Computed values

Compound & Case & Theory & Remark & Saturation coverage (until sites run out or further molecules gain over 0.5 eV less than the first) [molecules per nm²] \\
\hline
amorphous SiO$_2$ surface bearing 4.1 OH groups per nm² & inhibitor layer of imidazole (bound by imidazole → imidazole*), 1.45 nm² of surface per supercell & rev-vdW-DF2//r2SCAN+rVV10 & r2SCAN+rVV10 missed its lab check on layers' densities and losses; one patch of a glass that a learned potential made; the slab has a lower form; this layer may not form & 4.1 \\